Calculated properties

Sc15ZrMo8O48 (space group P1); DFT (r2SCAN); E_f: -3.06 eV per atom
RbLuW2O8 (space group P-3m1); hybrid DFT (HSE06); calculated smallest direct gap: 6.31 eV; calculated fundamental gap including spin–orbit effects: 6.12 eV
Ba3MgTl (space group Pmc21), (112) slab; r²SCAN+rVV10; specific surface energy: 0.49 J/m^2
Ag3ZnF6 (space group P21/c); r²SCAN+rVV10, with faces that a learned potential relaxed and DFT didn't; E_form of a 5 nm particle from MLFF-relaxed slabs not re-relaxed in DFT: -1.595 eV per atom
CuAu-ordered InAlAs2 (space group P-4m2), (100) surface; DFT (r2SCAN); specific surface energy: 0.70 J/m^2
BaSn(BO3)2 (space group R-3); DFT (r2SCAN); conduction-band density of states effective mass: 0.72 m₀; valence-band DOS effective mass: 13.36 m₀; closest approach in energy of the next band to the lowest conduction band in the vicinity of the CBM: 2.16 eV; effective electron mass mn* in the direction of lowest mass: 0.55 m₀; effective electron mass mn* in the direction of largest mass: 1.40 m₀; abs(Ec↑ − Ec↓): 0.00 eV
Ca3PbTi8F40 (space group Cm), (100) slab; DFT (r2SCAN); specific surface energy: 0.16 J/m^2
HfWO4 (space group P-1); DFT (r2SCAN); clamped-ion permittivity ε∞ computed with the r2SCAN functional: 6.85
RuIr4 (space group I4/m), (301) slab, sites: 1; RPA, on RPBE's structures; hydrogen adsorption energy in the random phase approximation: -0.73 eV
IrBe (space group Pm-3m); DFT (r2SCAN); B0: 271 GPa
Zr4Cu3 (space group I4/mmm); DFT (r2SCAN); E_f: -0.11 eV per atom
Hg8Bi (space group P-1), (11-2) slab; DFT (r2SCAN); work function Φ: 4.20 eV